DFT results

- ordered Cd0.5Hg0.5S (space group P3m1), P3m1 order with 50% unlike pairs: DFT-HSE06 (remark: doubtful: it includes the strain energy of another functional's geometry) energy difference ΔE with respect to the P3m1 arrangement having 33% dissimilar-atom pairs 0.345 meV per atom
- ordered GaTe0.5Se0.5, 2D sheet: DFT-r2SCAN (remark: doubtful) E_vac − E_CBM 4.05 eV
- HfTa3O8 (space group R-3), at 3 GPa: SevenNet-0 (machine-learned potential) average volume per atom 11.1 Å³ per atom
- AlInGaN3 (space group Imm2): DFT-PBEsol density ρ 6.886 g/cm³, average nearest-neighbor distance ⟨d_NN⟩ 2.072 Å, lattice parameter along the a axis 3.038 Å, unit-cell parameter b 4.367 Å, lattice parameter c 9.217 Å, average distance from the Ga site to its 6 nearest neighbors 2.158 Å
- MnBe12 (space group I4/mmm), on the lattice of Be12Ti: DFT-PBE net magnetization 0.12 μ_B/atom
- Mg4S2TeSe (space group P-4m2): PET-OMat-S (machine-learned potential) elastic constant C44 20.03 GPa
- Ge5Se2Te3 (space group R-3m), at 1 GPa: DFT-HSE06 calculated minimum vertical band gap 0.474 eV
- AgH2N (space group P4_2/ncm): PBE+D3(BJ) density ρ 5.714 g/cm³, average nearest-neighbor distance ⟨d_NN⟩ 1.398 Å, lattice parameter along the a axis 4.001 Å, lattice parameter c 8.995 Å, average distance from the Ag site to its 8 nearest neighbors 2.556 Å